DFT results

MACE-MPA-0 (machine-learned potential) run on Ta3Al5 (space group Pmmm), (010) biaxial strain, ε_∥ = +2.4%, ε_⊥ = 0 finished: energy relative to the unstrained structure = 20.36 meV per atom, average in-plane stress (σ_xx + σ_yy)/2 (tensile > 0) = 7.856 GPa
r2SCAN+rVV10 run on Al3B4N7 (space group Cm), at 6 GPa finished: longest N–X distance (X = first-shell neighbor) = 1.577 Å, volume change = -11.06 %
PBEsol run on Li3V3NbO8 (space group C2/m), biaxially strained by -3% in the (001) plane finished: longest O–X distance (X = first-shell neighbor) = 2.099 Å, perpendicular strain ε_⊥ along the (001) normal = 1.513 %
PET-OMAD-S (machine-learned potential) run on SnSiGe2 (space group R3m), biaxially strained by +3% in the (0001) plane finished: average volume per atom = 25.8 Å^3/atom